DFT results

transition-state theory on r2SCAN+rVV10 predicts that the reaction O-H* + HfCl4 → O-HfCl3* + HCl at a full inhibitor layer of dichlorodimethylsilane (bound by SiMe2Cl2 + H* → SiC2H6Cl* + HCl; 3.3 per nm²) on amorphous HfO₂ with 6.7 OH/nm² (10 Pa gas pressure, 1.19 nm² cell) (remark: not checked against measurements; one patch of a glass that a learned potential made; with estimated vibrations) has a log10 of the net rate per site in s⁻¹, ignoring competing reactions (150 °C) of -16.8, a log10 of the net rate per site in s⁻¹, ignoring competing reactions (250 °C) of -13.8 and a log10 of the net rate per site in s⁻¹, ignoring competing reactions (350 °C) of -11.8.